Simulation summary

At the r²SCAN level, BaBiNO₅ (space group Cm) shows a ⟨V_Bader⟩(Ba) of 24.5 Å^3, a ⟨V_Bader⟩(Bi) of 24.0 Å^3, a ⟨V_Bader⟩(N) of 5.9 Å^3 and a ⟨V_Bader⟩(O) of 15.5 Å^3. According to r²SCAN, GaNSc₂Zr (space group P4/mmm) has a ⟨V_Bader⟩(Sc) of 11.5 Å^3, a ⟨V_Bader⟩(Zr) of 16.6 Å^3, a ⟨V_Bader⟩(Ga) of 31.2 Å^3 and a ⟨V_Bader⟩(N) of 13.3 Å^3. At the r²SCAN level, CoNi₈ (space group I4/mmm) shows a ⟨V_Bader⟩(Co) of 10.2 Å^3 and a ⟨V_Bader⟩(Ni) of 10.6 Å^3. At the r²SCAN+rVV10 level, SnGeTe2 (space group Pm) shows a ⟨V_Bader⟩(Sn) of 25.0 Å^3, a ⟨V_Bader⟩(Ge) of 22.9 Å^3 and a ⟨V_Bader⟩(Te) of 36.3 Å^3. At the r²SCAN+rVV10 level, CsI₄NaTl₂ (space group P2/m) shows a ⟨V_Bader⟩(Cs) of 38.5 Å^3, a ⟨V_Bader⟩(Na) of 11.9 Å^3, a ⟨V_Bader⟩(Tl) of 35.0 Å^3 and a ⟨V_Bader⟩(I) of 57.1 Å^3. According to r²SCAN, Au₆CuSn (space group P4/mmm) has a ⟨V_Bader⟩(Cu) of 11.6 Å^3, a ⟨V_Bader⟩(Au) of 18.6 Å^3 and a ⟨V_Bader⟩(Sn) of 17.1 Å^3. According to r²SCAN, La3Ge4 (space group Cmcm) has a ⟨V_Bader⟩(La) of 24.1 Å^3 and a ⟨V_Bader⟩(Ge) of 27.2 Å^3. According to r²SCAN, Sr6Rh5O15 (space group R32) has a ⟨V_Bader⟩(Sr) of 16.5 Å^3, a ⟨V_Bader⟩(Rh) of 11.4 Å^3 and a ⟨V_Bader⟩(O) of 13.1 Å^3. At the r²SCAN+rVV10 level, C₁₃H₁₃BrO₃ (space group Cc) shows a ⟨V_Bader⟩(C) of 8.9 Å^3, a ⟨V_Bader⟩(H) of 6.3 Å^3, a ⟨V_Bader⟩(O) of 15.3 Å^3 and a ⟨V_Bader⟩(Br) of 34.7 Å^3. According to r²SCAN, MgZn2-type Tc₂Th has a ⟨V_Bader⟩(Th) of 20.9 Å^3 and a ⟨V_Bader⟩(Tc) of 18.5 Å^3. At the r²SCAN level, Os₄P₁₂Pu (space group Im-3) shows a ⟨V_Bader⟩(Pu) of 19.0 Å^3, a ⟨V_Bader⟩(Os) of 16.3 Å^3 and a ⟨V_Bader⟩(P) of 15.0 Å^3. According to r²SCAN+rVV10, FSe (space group P1) has a ⟨V_Bader⟩(Se) of 25.0 Å^3 and a ⟨V_Bader⟩(F) of 15.3 Å^3. At the r²SCAN level, Ni₁₅Sb₄V (space group P4/mmm) shows a ⟨V_Bader⟩(V) of 9.2 Å^3, a ⟨V_Bader⟩(Ni) of 11.4 Å^3 and a ⟨V_Bader⟩(Sb) of 16.3 Å^3. At the r²SCAN+rVV10 level, C₆H₁₄Mo₂N₂O₈S₄Zn (space group P2₁) shows a ⟨V_Bader⟩(N) of 11.6 Å^3, a ⟨V_Bader⟩(H) of 3.9 Å^3, a ⟨V_Bader⟩(Zn) of 11.2 Å^3, a ⟨V_Bader⟩(Mo) of 11.5 Å^3, a ⟨V_Bader⟩(C) of 6.9 Å^3 and a ⟨V_Bader⟩(O) of 16.0 Å^3. At the r²SCAN+rVV10 level, K₄S₅U (space group I4) shows a ⟨V_Bader⟩(K) of 21.2 Å^3, a ⟨V_Bader⟩(U) of 18.9 Å^3 and a ⟨V_Bader⟩(S) of 35.8 Å^3. According to r²SCAN, CuSSe (space group Pmn2₁) has a ⟨V_Bader⟩(Cu) of 11.5 Å^3, a ⟨V_Bader⟩(Se) of 22.0 Å^3 and a ⟨V_Bader⟩(S) of 20.3 Å^3. According to r²SCAN+rVV10, C7H5MnNO5 (space group P21/c) has a ⟨V_Bader⟩(N) of 13.0 Å^3, a ⟨V_Bader⟩(H) of 4.3 Å^3, a ⟨V_Bader⟩(Mn) of 10.2 Å^3, a ⟨V_Bader⟩(C) of 8.2 Å^3 and a ⟨V_Bader⟩(O) of 15.7 Å^3. At the r²SCAN level, Mn3GaC (space group Pm-3m) shows a ⟨V_Bader⟩(Mn) of 11.5 Å^3, a ⟨V_Bader⟩(Ga) of 18.1 Å^3 and a ⟨V_Bader⟩(C) of 10.4 Å^3. At the r²SCAN level, BeSe₂Zn (space group Cm) shows a ⟨V_Bader⟩(Zn) of 14.2 Å^3, a ⟨V_Bader⟩(Be) of 2.4 Å^3 and a ⟨V_Bader⟩(Se) of 31.3 Å^3. At the r²SCAN+rVV10 level, 1T-SSeV shows a ⟨V_Bader⟩(V) of 9.2 Å^3, a ⟨V_Bader⟩(Se) of 25.1 Å^3 and a ⟨V_Bader⟩(S) of 23.0 Å^3. At the r²SCAN level, AsBaCdF (space group P4/nmm) shows a ⟨V_Bader⟩(Ba) of 25.5 Å^3, a ⟨V_Bader⟩(Cd) of 20.6 Å^3, a ⟨V_Bader⟩(As) of 32.5 Å^3 and a ⟨V_Bader⟩(F) of 15.2 Å^3. According to r²SCAN, B₃NaS₅ (space group P1) has a ⟨V_Bader⟩(Na) of 10.8 Å^3, a ⟨V_Bader⟩(B) of 4.2 Å^3 and a ⟨V_Bader⟩(S) of 30.1 Å^3. At the r²SCAN level, Ce₂Li₃PuS₆ (space group C2/m) shows a ⟨V_Bader⟩(Li) of 4.1 Å^3, a ⟨V_Bader⟩(Ce) of 19.9 Å^3, a ⟨V_Bader⟩(Pu) of 20.2 Å^3 and a ⟨V_Bader⟩(S) of 32.4 Å^3. According to r²SCAN, Sc3CNS (space group P-3m1) has a ⟨V_Bader⟩(Sc) of 9.5 Å^3, a ⟨V_Bader⟩(C) of 17.2 Å^3, a ⟨V_Bader⟩(N) of 15.4 Å^3 and a ⟨V_Bader⟩(S) of 22.4 Å^3. At the r²SCAN level, CoN₂Sr₂ (space group C2/m) shows a ⟨V_Bader⟩(Sr) of 18.9 Å^3, a ⟨V_Bader⟩(Co) of 17.2 Å^3 and a ⟨V_Bader⟩(N) of 17.0 Å^3. At the r²SCAN level, Ba₄C₅Rh₃ (space group C2/m) shows a ⟨V_Bader⟩(Ba) of 27.1 Å^3, a ⟨V_Bader⟩(Rh) of 24.0 Å^3 and a ⟨V_Bader⟩(C) of 15.1 Å^3. According to r²SCAN, Er₂Mg (space group I4/mmm) has a ⟨V_Bader⟩(Er) of 28.3 Å^3 and a ⟨V_Bader⟩(Mg) of 27.4 Å^3. According to r²SCAN+rVV10, Ag₆Br₅Cl (space group P3m1) has a ⟨V_Bader⟩(Ag) of 21.3 Å^3, a ⟨V_Bader⟩(Br) of 32.4 Å^3 and a ⟨V_Bader⟩(Cl) of 27.6 Å^3. According to r²SCAN, Zr2TiAu (space group Ama2) has a ⟨V_Bader⟩(Zr) of 17.5 Å^3, a ⟨V_Bader⟩(Ti) of 13.9 Å^3 and a ⟨V_Bader⟩(Au) of 29.2 Å^3. At the r²SCAN level, CoSi₃Th (space group I4mm) shows a ⟨V_Bader⟩(Th) of 20.4 Å^3, a ⟨V_Bader⟩(Co) of 14.3 Å^3 and a ⟨V_Bader⟩(Si) of 15.6 Å^3. According to r²SCAN+rVV10, LiNaRb₂Se₂ (space group Ibam) has a ⟨V_Bader⟩(Rb) of 30.0 Å^3, a ⟨V_Bader⟩(Na) of 9.6 Å^3, a ⟨V_Bader⟩(Li) of 4.0 Å^3 and a ⟨V_Bader⟩(Se) of 47.6 Å^3. At the r²SCAN level, Al₂HfNb₂ (space group P4/mbm) shows a ⟨V_Bader⟩(Hf) of 17.1 Å^3, a ⟨V_Bader⟩(Nb) of 19.9 Å^3 and a ⟨V_Bader⟩(Al) of 15.6 Å^3.